DFT results

Compound & System & Functional & Remark & Base-10 logarithm of the rate constant in s⁻¹ at 200 °C & Base-10 logarithm of the rate constant in s⁻¹ at 300 °C & Base-10 logarithm of the rate constant in s⁻¹ at 400 °C \\
\hline
sulfur outdiffusion at the palladium (111) surface & absorbed S (up to 2.15 Å deep) to adsorbed, each in its lowest-energy site, 1.7 atoms/nm² & BEEF-vdW + harmonic transition-state theory on rescaled rev-vdW-DF2 geometries and vibrations & not checked against measurements; a host atom moved far off its site & 8.7 & 9.4 & 10.0 \\